zinc carbodiimide (I$\bar{4}$m2, no. 119) | PBEsol | lowest optical phonon frequency at Γ (imaginary shown as negative) 184.2 1/cm | ⟨ε$_∞$⟩ 3.691 | n$_∞$ (orientational average) 1.921 | double refraction (n$_e$ − n$_o$) 0.659
rhombohedral LaFeO3 (R-3c) | BEEF-vdW | density of states N(E) averaged over approximately E$_F$ ± 0.4 eV 0.594 states/eV per atom | spin polarization around the Fermi energy -56.17 % | maximum site-projected spin moment 3.034 μ_B; vs measured: LaFeO3 (orthorhombic perovskite, Pnma): ordered moment 4.4 μB (for Fe, neutron diffraction)
Y$_4$AgCd (P4/mmm, no. 123), using the Y$_4$AgIn cell parameters | HSE12s+SOC | calculated VBM–CBM gap 0.00 eV
K2ZrTaO6 (Fm-3m) | HSE06 | ν (Hill average) 0.259 | polycrystalline longitudinal sound velocity 7.466 km/s | polycrystalline transverse sound velocity 4.256 km/s | Debye temperature from elastic constants 590.1 K
Nb$_7$Au (P4/mmm, no. 123) | MACE-MPA-0 (machine-learned potential) | lowest optical phonon frequency at Γ (imaginary shown as negative) 91.85 1/cm
HfNi$_2$Si$_2$ (I4/mmm, no. 139), pressurized to 5 GPa | HSE06 | lowest optical phonon frequency at Γ (imaginary shown as negative) 150.8 1/cm
ScNbSn (P4/nmm) | LDA (remark: doubtful: it includes the strain energy of another functional's geometry) | heat of formation -0.47 eV atom⁻¹
Ga$_3$BP$_4$ (R3m, no. 160), +2% strain along the [0001] axis, no transverse cell relaxation | DD-r²SCANH | calculated VBM–CBM gap 1.60 eV
ZrNiCuAl (F$\bar{4}$3m, no. 216), (001)-plane biaxial strain: -0.75% | MACE-MPA-0 (machine-learned potential) (remark: without LO-TO splitting) | highest-frequency Γ mode without LO–TO splitting 269 1/cm
Hf$_2$PdAg (Fm$\bar{3}$m, no. 225) | LDA | heat of formation -0.31 eV atom⁻¹
WRhO$_4$ (Cmmm, no. 65), using the WCrO$_4$ cell parameters | PBEsol+DMFT | maximum long-time d-shell magnetic moment in the paramagnetic phase 0.030 μ_B | largest unscreened (instantaneous) d-shell local moment 1.063 μ_B | mass enhancement m*/m 1.024
Cs$_2$KRbAg$_2$Sb$_2$ (Pm, no. 6) | PBEsol (remark: doubtful) | total (electronic + ionic) dielectric constant 12.3
Pb6S3Se2Te (C2/m) | r2SCAN | mean atomic volume 28.9 Å³ per atom
MgPb$_3$SnTe$_5$ (R3m, no. 160) | r2SCAN | ρ$_{calc}$ 7.129 g/cm³ | average nearest-neighbor distance 3.165 Å | lattice parameter a 4.511 Å | c-axis lattice parameter 55.61 Å | average nearest-neighbor distance at the 6-coordinate Te site 3.199 Å
Pt$_5$Ni (P4/mmm, no. 123) | PBEsol | lowest optical phonon frequency at Γ (imaginary shown as negative) 57.75 1/cm
La2C (P4/mmm) | SevenNet-0 (machine-learned potential) (remark: without LO-TO splitting) | highest-frequency Γ mode without LO–TO splitting 188 1/cm
Ti2FeIr2PdAl2 (P-4m2), +1% biaxial strain in the (001) plane | LAK | density of states N(E) averaged over approximately E$_F$ ± 0.2 eV 0.430 states/eV per atom | spin polarization around the Fermi energy 17.26 % | maximum site-projected spin moment 1.948 μ_B
V$_2$CGa (P6$_3$/mmc, no. 194) | r2SCAN | electrical resistivity at 300 K 22.0 uOhm cm
SrAgO$_2$ (P4/mmm, no. 123) | PBEsol | density of states N(E) averaged over approximately E$_F$ ± 0.2 eV 0.157 states/eV per atom | mean carrier speed at the Fermi energy 8.139 10⁵ m/s | G$_{Hill}$ 53.44 GPa | Young's modulus (Voigt–Reuss–Hill average) 137.4 GPa | single-crystal elastic constant C11 282.0 GPa | single-crystal elastic constant C12 114.8 GPa
PdAlSb (F$\bar{4}$3m, no. 216) | SevenNet-l3i5 (machine-learned potential) | heat of formation -0.51 eV atom⁻¹
Pt2Si2SO5 (Cm) | HSE06 | m$_e$* 0.94 m_0
Sn$_2$Be$_2$SSe$_3$ (P3m1, no. 156) | PBEsol | calculated VBM–CBM gap 0.00 eV
BaCa$_4$Cd (P4/mmm, no. 123), (001)-plane biaxial strain: +3% | PBEsol | mean atomic volume 39.5 Å³ per atom
Cu$_2$CoBr$_4$ (I$\bar{4}$2m, no. 121) | HSE06 | mean atomic volume 26.6 Å³ per atom